Relaxed structures from a DFT study of an O vacancy near the interface of amorphous Y2O3 on amorphous SiO2

They can include metastable forms and reference structures, such as a clean host or a free molecule. Learned potentials proposed many of the starting structures, and made any amorphous part.

A reaction's end (H2O129Si35Y40), relaxed in HSE06:
206
Lattice="11 0 0 0 11 0 0 0 24.2653" pbc="T T T"
Y 1.187 0.952 0.016
Si 1.219 5.867 0.179
O 10.376 2.279 0.536
O 10.748 5.285 0.545
Y 9.025 6.687 0.453
Y 7.272 9.639 0.499
Si 4.241 0.886 0.639
O 1.291 7.413 0.692
O 6.934 7.542 0.665
O 8.679 0.271 1.003
O 5.638 0.266 1.094
O 2.362 5.136 1.061
O 5.49 4.559 1.239
Y 5.115 6.666 1.172
O 9.125 8.581 1.464
O 3.245 1.593 1.738
O 7.901 3.066 1.679
O 3.82 8.361 1.7
O 0.758 0.095 1.922
Y 3.732 3.74 2.135
Y 10.022 3.944 2.276
O 8.601 5.833 2.365
O 6.828 9.648 2.619
Y 7.117 1.097 2.656
Y 2.069 7.073 2.824
Y 10.124 9.989 2.792
O 5.524 2.673 3.135
Y 6.901 4.421 3.224
Y 7.612 7.735 3.165
O 5.865 6.446 3.305
Y 1.829 1.099 3.48
O 0.437 2.861 3.563
Y 4.787 9.455 3.649
O 3.296 5.211 3.678
O 0.72 8.624 3.725
O 0.516 5.76 3.798
O 8.853 0.507 3.943
O 8.738 3.745 4.309
O 3.277 10.77 4.439
O 6.024 0.357 4.476
O 3.357 7.944 4.472
O 9.012 8.769 4.466
O 2.914 2.556 4.899
Y 1.643 4.362 5.047
Y 10.412 7.201 4.952
Y 9.926 2.058 5.102
Y 5.042 2.162 5.199
Y 4.55 6.221 5.189
O 6.279 8.432 5.234
O 0.606 0.356 5.288
O 5.949 4.307 5.407
Y 1.945 9.376 5.416
Y 7.576 10.285 5.41
O 9.234 6.049 6.319
O 8.202 2.076 6.515
O 0.458 3.03 6.54
O 2.887 5.552 6.524
Y 7.852 4.389 6.584
O 0.563 7.988 6.649
Y 2.044 1.437 6.779
O 4.231 1.486 7.195
O 4.117 8.282 7.425
O 6.564 10.544 7.437
Y 6.419 8.062 7.479
O 2.048 10.379 7.53
O 6.741 5.975 7.954
Y 2.273 7.109 7.972
O 8.678 8.643 8.067
Y 10.863 9.855 8.1
Y 9.852 6.659 8.304
Y 7.583 1.283 8.388
Y 4.323 10.333 8.357
Y 10.905 3.312 8.64
O 9.044 4.517 8.641
O 0.811 5.427 8.736
Y 4.274 2.941 8.811
O 9.844 1.366 8.899
O 6.478 3.134 8.883
O 2.095 2.191 8.966
O 0.425 8.211 9.215
O 5.87 8.847 9.52
H 9.61 10.168 9.668
Y 7.209 4.989 9.828
O 4.663 1.194 9.97
Y 7.907 9.133 10.21
H 0.724 10.725 10.219
O 8.621 6.919 10.336
O 2.703 7.115 10.265
O 3.141 9.855 10.365
O 7.621 0.303 10.491
O 3.557 4.249 10.547
Y 1.59 5.305 10.707
Y 2.603 0.903 10.836
O 0.154 3.539 10.912
Y 9.802 0.732 10.968
O 5.455 6.076 11.041
Y 4.562 8.154 11.123
Y 1.271 8.668 11.092
Y 6.131 1.507 11.636
Si 4.638 4.812 11.644
O 10.979 6.598 11.564
Si 9.389 6.475 11.703
O 5.718 3.647 11.848
O 10.02 9.547 11.795
O 8.745 4.975 11.894
O 8.258 2.365 11.974
O 0.817 1.462 12.231
Si 0.456 3.013 12.414
O 6.354 9.118 12.374
O 4.076 0.982 12.63
Si 8.705 3.627 12.846
O 3.021 8.416 12.809
O 1.645 4.012 12.948
O 3.716 5.377 12.931
O 8.883 7.445 12.918
Si 9.568 8.903 13.192
O 10.199 3.302 13.387
Si 6.847 9.731 13.777
O 8.477 9.918 13.824
O 6.179 0.275 13.89
Si 2.399 5.146 13.854
O 1.366 6.399 14.037
O 10.923 8.652 14.029
Si 4.519 0.48 14.079
O 7.783 4.009 14.099
Si 3.429 8.588 14.347
O 4.048 10.046 14.582
O 4.465 7.45 14.892
Si 0.858 7.682 14.918
O 6.57 8.873 15.124
O 4.046 1.518 15.217
O 6.815 6.247 15.185
O 2.15 8.521 15.334
O 2.696 4.692 15.362
Si 7.341 4.753 15.45
Si 5.902 7.494 15.644
O 0.093 4.186 15.934
O 6.124 3.893 16.058
O 0.069 7.327 16.268
Si 1.631 4.148 16.455
O 8.598 4.768 16.48
Si 3.328 1.749 16.648
O 1.967 2.592 16.602
O 9.39 2.268 16.837
Si 9.838 3.816 16.89
O 6.891 1.664 17.316
O 5.775 7.451 17.277
O 2.833 0.393 17.356
Si 5.938 2.993 17.371
O 4.39 2.607 17.505
O 9.125 8.485 17.606
Si 10.594 7.836 17.721
O 1.682 5.012 17.829
Si 8.41 1.541 17.904
O 4.186 9.327 17.956
O 8.954 0.052 18.138
O 6.818 9.667 18.081
O 10.347 4.038 18.421
Si 5.586 8.661 18.35
O 0.55 8.902 18.473
Si 8.363 9.603 18.484
Si 3.445 10.599 18.605
O 6.394 3.852 18.666
O 10.576 6.545 18.657
Si 0.404 5.178 18.844
O 4.499 0.602 19.294
O 8.398 2.297 19.339
O 2.422 10.081 19.734
Si 7.191 3.2 19.922
O 5.595 8.436 19.96
Si 1.115 9.17 19.97
O 8.507 9.217 20.058
O 0.91 5.162 20.361
Si 5.017 1.114 20.727
O 6.156 2.249 20.7
O 1.369 7.774 20.769
O 7.744 4.359 20.871
O 0.074 10.046 20.855
O 3.288 6.019 21.05
Si 1.706 6.251 21.261
O 8.387 6.872 21.337
Si 5.48 9.199 21.419
O 5.681 10.813 21.381
O 3.776 1.769 21.511
Si 8.314 8.476 21.463
O 5.875 6.07 21.63
Si 7.424 5.639 21.798
Si 4.386 5.773 22.213
O 4.204 8.834 22.224
O 6.92 8.862 22.213
Si 10.689 10.025 22.434
O 4.423 4.16 22.524
O 9.447 8.93 22.56
Si 3.651 2.75 22.796
O 1.313 6.001 22.797
O 10.176 0.453 23.032
O 8.01 1.904 23.314
O 7.757 5.259 23.325
O 0.988 9.775 23.302
O 2.209 2.707 23.404
O 4.042 6.596 23.532
O 4.731 2.164 23.938
Y 2.865 8.72 23.929
Y 6.772 3.414 24.121
O 3.268 10.898 24.125
Si 9.232 1.347 24.152
